Simulation summary

rev-vdW-DF2 predicts that SbOBr (P4/nmm, no. 129) has a computed band gap E_g of 1.50 eV. PBEsol+DMFT gives MnAu2SiSe4 (I-42m, no. 121) a computed band gap E_g of 0.42 eV. r²SCAN-L gives TaMg3Se4 (Cmmm, no. 65) a computed band gap E_g of 0.00 eV. HSE06+D3 gives C2H4S2 (Pna2_1, no. 33) a computed band gap E_g of 3.17 eV.